crystal & space group & case & theory & remark & result \\
\hline
regular O site near the interface between amorphous InGaZnO$_4$ and amorphous SiO$_2$ on top of it, model 2 & - & 5.7 Å into the amorphous SiO2 from interface 1, total charge +1, reaction: O-H → H on another O, sought towards the channel's middle & r2SCAN + transition-state theory with a kT/h prefactor & one path at one site in one model; may include a change elsewhere in the stack; not checked against measurements & log10 of the zero-point-corrected forward rate per second (at 125 °C) 1.4; log10 of the zero-point-corrected forward rate per second (at 400 °C) 6.3; log10 of the zero-point-corrected reverse rate per second (at 125 °C) -0.4; log10 of the zero-point-corrected reverse rate per second (at 400 °C) 5.3 \\
rubidium (Rb) & Im-3m & r2SCAN-relaxed structure & PBEsol + Boltzmann transport with a constant relaxation time & the same calculation in r2SCAN missed its lab check on Hall coefficients for a constant mean free path & ordinary weak-field Hall coefficient at 295 K (negative if electron-like) -5.88 ×10⁻¹⁰ m³/C \\
hexafluorobutadiene adsorbed on α-cristobalite SiO2(101) with 2.4 OSiMe3 and 2.4 OH per nm² & - & coverage 0.61 per nm², reacted: C5H3F6 (with CH3 from the surface, on Si) & RPBE-D3//r2SCAN+rVV10 & not checked against measurements; one of several forms of this termination; other products may be lower & reactive adsorption energy from the gas (negative if exothermic) -0.92 eV \\
amorphous indium-gallium oxide (3:1 In:Ga) & - & O atom (bonded to 3 In and 1 Ga at 1.92 to 2.34 Å), sample 4, generated by quenching, no defect introduced & LAK on r2SCAN geometries & such values missed their lab check; a learned potential made the glass & quadrupole coupling C_Q of ¹⁷O 2.78 MHz \\
beta-silicon nitride & - & Fe dopant on a Si site, charge -2, spin 2, about Cs symmetry, nucleus: Si with 4 N at 1.65 to 1.75 Å, 3.08 Å from the atom with the most spin & r2SCAN on HSE06 geometries & the isotropic part lacks core polarization & isotropic ²⁹Si hyperfine coupling a -1.53 MHz; axial ²⁹Si hyperfine coupling b (A∥ = a + 2b) -0.38 MHz \\
Al-substituting Cl at the [001] symmetric tilt Σ5 (210) grain boundary in CsCl-type NiAl & - & areal solute density 1/0.73 nm⁻² & RPBE & not checked against measurements; a lower, rearranged form isn't counted & Rice-Wang change in the work of separation per solute atom (negative if embrittling) (solute at its most stable site on either fracture surface) -3.29 eV \\
gaseous HONO⁺ & - & doublet, cation of: nitrous acid & ωB97X-D3(BJ) & - & Hirshfeld charge on the OH group 0.40 e; Hirshfeld charge on the N atom 0.37 e; Hirshfeld charge on the O atom that bears no H 0.23 e; Hirshfeld spin population on the OH group 0.18; Hirshfeld spin population on the N atom 0.38; Hirshfeld spin population on the O atom that bears no H 0.44 \\
one N atom replacing one O atom in a-InGaZnO$_4$ at a reduced density of 5.24 g/cm³ & - & on O site, pre-defect bond distances to Zn/In/In = 2.00/2.04/2.05 Å & DFT-HSE06 & a learned potential made the glass; not checked against measurements, and a related check on crystals missed; a single hole may be bound too weakly; one site in one model & transition level below conduction band (+1/0) 0.55 eV; transition level below conduction band (0/-1) 0.81 eV; transition level above valence band (+1/0) 1.87 eV; transition level above valence band (0/-1) 1.61 eV \\
Sn(NMe2)4 adsorbed on Si(100)-(2×1), with one OH and one H on each dimer, and every OH on the same side of the row & - & coverage 0.85 per nm², reacted: split into SnC6H19N3 (with H from the surface, on Si) and C2H6N (on Si), 1 Sn-N bond opened & r2SCAN+rVV10 & not checked against measurements; other products may be lower & reactive adsorption energy from the gas (negative if exothermic) -1.59 eV \\
the reaction RuO(acac)* → Ru(acac)* + O* on Ru(0001) & - & acac: acetylacetonate & rev-vdW-DF2 & this method puts whole depositions too far uphill & reaction energy (each species adsorbed separately) -0.23 eV \\
an interstitial O2 molecule in amorphous In-Ga-Zn oxide (In:Ga:Zn = 1:2:1) & - & at a site beside a void where it rests at charge 0 as a triplet O2 molecule, with O bonded to In at 2.59 Å, and O bonded to In at 2.45 Å & DFT-HSE06 & a learned potential made the glass; not checked against measurements, and a related check on crystals missed; one site in one model; includes a lasting rearrangement of the glass & effective correlation energy U 0.91 eV \\
neutral loss of OH on electron ionization of gaseous InH(OH)$_2$ (products: InH(OH)⁺ + OH + 2 e⁻) & - & - & ωB97M-V//ωB97X-D3(BJ) & not checked against measurements & thermochemical threshold energy at 0 K 10.83 eV \\
gaseous GaMe2(SiH3)⁺ & - & doublet, cation of: dimethyl(silyl)gallium & ωB97X-D3(BJ) & - & Ga-C distance (center to ligand) 1.929 Å; Ga-Si distance 2.739 Å; C-Ga-C angle 155 degrees; smallest C-Ga-Si angle 101 degrees; largest C-Ga-Si angle 103 degrees \\
HCOO* → HCO* + O* on Rh(111) & - & - & optB88-vdW//rev-vdW-DF2 & not checked against measurements & reaction energy (each species adsorbed separately) 0.36 eV \\
wurtzite Al0.67Sc0.33N with Y on 16.7% of the cation sites & - & (0001) film at -3% biaxial strain, one quasi-random Al24Sc16Y8N48 cell & DFT-PBEsol & the same calculation in r2SCAN+rVV10 missed its lab check & electromechanical coupling kt² 15.8 % \\
polar orthorhombic (Pca21) Hf0.5Zr0.5O2 with Al on 6.25% of the cation sites and compensating vacancies on 1.56% of the O sites & - & clamped to the polar phase's (001) plane at -1% biaxial strain, in its own lowest orientation, one quasi-random Hf15Zr15Al2O63 cell & DFT (LDA) & not checked against measurements & energy relative to the polar Pca21 film 0.0 meV per formula unit \\
layered hexagonal (held flat) Al0.67Sc0.33N with B on 16.7% of the cation sites & - & clamped to the wurtzite phase's (0001) plane at 0% biaxial strain, one quasi-random Al24Sc16B8N48 cell & HSE06 on r2SCAN+rVV10 geometries & not checked against measurements & highest filled level relative to the wurtzite film's (aligned at the anions) 0.65 eV; lowest empty level relative to the wurtzite film's (aligned at the anions) -0.20 eV \\
wurtzite AlN co-doped with Zn (8.33% of cation sites) and Zr (8.33% of cation sites) & - & (0001) layer biaxially strained by +2%, one quasi-random Al$_{40}$Zn$_4$Zr$_4$N$_{48}$ structure, one polar domain & DFT-r2SCAN & the same calculation in r2SCAN+rVV10 missed its lab check & piezoelectric constant d33,f of a clamped film (along its normal) 8.00 pm/V \\
bare copper(111) & - & reaction Zr(NMe2)4 → Zr(NMe2)3* + NMe2* (Zr(NMe2)4 = tetrakis(dimethylamido)zirconium) at a full inhibitor layer of acetic acid (bound by AcOH → C2H3O2* + ½ H2; 6.7 per nm²), less one molecule per cell,, surface cell area 1.48 nm² & optB88-vdW//r2SCAN+rVV10 & not checked against measurements; the inhibitors move aside, over an unknown barrier & reaction energy (from the separated reactants to the adsorbed products) -1.31 eV \\
gaseous Ti(iPr)Cl3 & - & name: trichloro(isopropyl)titanium & binary-encounter-Bethe (BEB) theory on Hartree-Fock orbitals with an ωB97M-V threshold & not checked against measurements; Hartree-Fock's electronic state may differ from DFT's & peak total electron-impact ionization cross section 19.6 Å²; electron energy at the peak of the ionization cross section 74 eV \\
GeHFCl⁺ formation from gas-phase GeHFCl$_2$ (e⁻ + GeHFCl$_2$ → GeHFCl⁺ + Cl + 2e⁻) & - & - & B2GP-PLYP-D3(BJ)//ωB97X-D3(BJ) & not checked against measurements & thermochemical threshold energy at 0 K 12.50 eV \\
germanium-doped Hf$_{0.5}$Zr$_{0.5}$O$_2$ in the polar Pca2_1 phase, Ge on 6.25% of cation sites & - & (111) thin film, in-plane biaxial strain +1%, one Hf$_{15}$Zr$_{15}$Ge$_2$O$_{64}$ quasirandom supercell, homogeneous ferroelectric switching along the polar/spacer layer-exchange path & r2SCAN+rVV10 & not checked against measurements; another path to the same state is lower & switching barrier 45.0 meV per formula unit \\
polar orthorhombic (Pca21) HfO$_2$ with Al on 6.25% of the cation sites and compensating vacancies on 1.56% of the O sites & - & (111) thin film, in-plane biaxial strain +2%, one Hf$_{30}$Al$_2$O$_{63}$ quasirandom supercell, homogeneous ferroelectric switching along the polar/spacer layer-exchange path & r2SCAN+rVV10 & not checked against measurements & energy of the reversed state relative to the start, with the dopants left in place 29.9 meV per formula unit; spontaneous polarization (half the charge switched along c) 37.0 μC/cm²; spontaneous polarization (normal to the film) 21.1 μC/cm² \\
neutral Al atom interacting with a neutral Pd atom in vacuum & - & lowest-energy spin-unrestricted solution found & scalar-relativistic Hartree-Fock & unlike r2SCAN's & net number of unpaired spins (1 Å apart) 3 \\
the reaction CH3CH2CH3* → CH3CHCH3* + H* on Si-terminated NiSi2(111) & - & - & RPBE//rev-vdW-DF2 & not checked against measurements & reaction energy (each species adsorbed separately) -0.04 eV \\
amorphous SiO$_2$ containing one OH for every six silicon atoms (simulated as Si$_{36}$O$_{75}$H$_6$) & - & one HF molecule, min.-energy site, 1 cell, d(center–nearest atom) = 2.55 Å in pristine glass, min. contact d(H···O) = 1.59 Å & r2SCAN on r2SCAN+rVV10 geometries & not checked against measurements; the glass is a bond-switching model & solution energy (from the free gas, negative if bound) -0.53 eV \\
tetragonal ZrO$_2$ in P42/nmc with La at 12.5% and Si at 6.25% of the cation sites and O vacancies at 3.12% of the O sites for charge neutrality & - & stress-free, Zr$_{26}$La$_4$Si$_2$O$_{62}$ SQS supercell, one configuration & DFT-r2SCAN & the same calculation in r2SCAN+rVV10 missed its lab check; the tetragonal cell is distorted, and is tetragonal only on average & mean static permittivity (at fixed strain) 28.7; lowest principal static permittivity (at fixed strain) 26.4; middle principal static permittivity (at fixed strain) 28.9; highest principal static permittivity (at fixed strain) 31.0 \\
wurtzite ZnO & P63mc & vacancy of Zn, charge -1, spin 1/2, about Cs symmetry, nucleus: Zn with 4 O at 1.96 to 1.98 Å, 4.82 Å from the atom with the most spin, mean of 2 alike & PBEsol on HSE06 geometries & the isotropic part lacks core polarization & isotropic ⁶⁷Zn hyperfine coupling a -2.78 MHz; axial ⁶⁷Zn hyperfine coupling b (A∥ = a + 2b) 0.40 MHz \\
PbO + F⁺ + 2e⁻ channel in the electron ionization of gas-phase PbOF & - & - & ωB97M-V//ωB97X-D3(BJ) & not checked against measurements; unsure, as CCSD(T) disagrees & thermochemical threshold energy at 0 K 20.38 eV \\
neutral Be atom interacting with a neutral Sn atom in vacuum & - & lowest potential curve found, separated-atom asymptote set to zero & scalar-relativistic MP2 & not checked against measurements & interaction energy (0.9 Å apart) 64.75 eV; interaction energy (1 Å apart) 42.70 eV; interaction energy (1.1 Å apart) 28.94 eV; interaction energy (1.2 Å apart) 19.94 eV; interaction energy (1.3 Å apart) 13.82 eV; interaction energy (1.4 Å apart) 9.542 eV \\
the reaction NH2NH* → NH2N* + H* on W(110) & - & - & harmonic transition-state theory on optB88-vdW//rev-vdW-DF2 & the same calculation in rev-vdW-DF2 missed its lab check on barriers & log10 of the forward rate constant in s⁻¹ (200 °C) 3.3; log10 of the forward rate constant in s⁻¹ (300 °C) 5.1; log10 of the forward rate constant in s⁻¹ (400 °C) 6.4; log10 of the backward rate constant in s⁻¹ (300 °C, per site at unit coverages) -1.6 \\
copper(I) phosphide (Cu$_3$P) & P-3m1 & r2SCAN-relaxed structure & LAK & the lattice has imaginary phonons at 295 K in one or more functionals & ballistic conductance per area (across the (0001) plane) 0.427 ×10¹⁵ S/m²; ballistic conductance per area (across the (10-10) plane) 0.558 ×10¹⁵ S/m²; ballistic conductance per area (across the (11-20) plane) 0.547 ×10¹⁵ S/m²; ballistic conductance per area (across the (10-11) plane) 0.556 ×10¹⁵ S/m² \\